Calculated properties

Compound & Symmetry & System & Functional & Result \\
\hline
tetragonal lead cadmium tin antimonide (PbCdSn$_2$Sb$_4$) & I$\bar{4}$, No. 82 & (001)-plane biaxial strain: +1.6% & LDA & DOS within ~0.2 eV of E$_F$ 0.437 states/eV per atom; strain-induced change in total energy 1.463 meV atom⁻¹; average in-plane normal stress (+ tensile, − compressive) 0.406 GPa \\
hexagonal BaRh$_2$Cu$_3$ intermetallic & P6/mmm, No. 191 & in the BaRh$_2$Zn$_3$ lattice & MVS & DOS within ~0.2 eV of E$_F$ 0.972 states/eV per atom \\
AgCu2Sn & I-4m2 & - & HSE06 & DOS within ~0.2 eV of E$_F$ 0.211 states/eV per atom; average electron speed at the Fermi level 11.78 10⁵ m/s \\
orthorhombic Au$_4$CuAl intermetallic & Cmmm, No. 65 & - & PBEsol & DOS within ~0.2 eV of E$_F$ 0.310 states/eV per atom; intraband plasma frequency ω$_p$ (isotropic average) 7.740 eV; direction-averaged ρλ 9.106 10⁻¹⁶ Ω m² \\